Simulation summary

Within r2SCAN+rVV10, a (111) slab of La2Y2O (space group No. 123) is found to have a WF of 3.33 eV.

Within r2SCAN meta-GGA, ScNiSn (space group P-62m) is found to have a total magnetic moment per atom of 0.00 μB/atom.

Within r2SCAN meta-GGA, Sc4TaN5 (space group No. 194) is found to have a ΔEf of -2.06 eV/atom.

Within r2SCAN+rVV10, CoGa2Se4 (space group P-3m1) is found to have a volumetric mass density of 5.51 g/cc, an energy relative to the most stable decomposition products of 35 meV/atom, a cohesive energy per atom of 3.67 eV/atom and a DOS at EF of 0.16 per eV per atom.